DFT results

Q: What does r²SCAN+D3(BJ) give for the neutral Cl vacancy (V<sub>Cl</sub>) (site 2 of 2) in tetragonal Cl<sub>5</sub>Cs<sub>2</sub>NbO (I4mm) (36-site supercell)?
A: The net magnetic moment of the simulation cell (spin only) is 1 Bohr magnetons and the maximum local spin moment is 0.268 Bohr magnetons.